formula; system; theory; remark; WF [eV]
monteponite (CdO); (001) surface, d_slab = 14.1 Å; DFT-LDA; doubtful; 5.20
SeTeW; Nb_W defect in a sheet, doped with 25% niobium; GGA-PBEsol; doubtful; 4.83